Calculated properties

DFT (r2SCAN) predicts that CuGe$_2$N$_3$ (Cmc2$_1$) has a formation energy per atom of 0.00 eV per atom.

r2SCAN+rVV10 predicts that a Sn$_3$PbO$_8$(100) slab (Cmmm) has a semilocal ionisation potential IP = E$_{vac}$ − E$_V$ of 7.98 eV and a semilocal EA of 7.06 eV.

r2SCAN+rVV10 predicts that InBrF2 (Imma) has a volume per atom of 17.9 Å³ per atom.

r2SCAN+rVV10 predicts that Ag$_3$AsSe$_4$ (Pmn2$_1$) has a magnetic moment of 0.00 μ_B/atom.